RhAuSe2 (P63/mmc) by SevenNet-0 (machine-learned potential) -> bulk modulus 87 GPa
SnNiLa2 (Pnma) by PBEsol -> lowest optical phonon at the zone centre (negative if imaginary) 47.65 cm⁻¹
AgNiCo3Nb (R3m), at 6 GPa by HSE06 -> calculated band gap 0.00 eV
La4NiPdN4 (Cmmm), +3.6% biaxial strain in the (001) plane by r²SCAN -> lattice constant a 5.483 Å, lattice constant b 12.94 Å, lattice constant c 5.165 Å, density 7.039 g/cm³, mean distance to the nearest neighbour 2.222 Å, shortest distance from Pd to its first shell of neighbours 2.141 Å